DFT results

r²SCAN+D4 gives Cd₂Zn₂S₃Te (R3m, #160) (-2% biaxial strain in the (0001) plane) a strain energy of 6.488 meV atom⁻¹ and an average in-plane stress (tensile positive) of -2.201 GPa.